{"formula": "MnCuTeO₄F₂", "sg": "Pna2₁", "xc": "a test of r2SCAN+U's magnetic order (no splitting calculated)", "remark": "not an altermagnet", "average altermagnetic spin splitting (HSE06) [eV]": 0.000}
{"formula": "Zr₄Sb₂O₁₁", "sg": "C2/c", "xc": "r2SCAN", "heat of formation [eV/atom]": -3.02}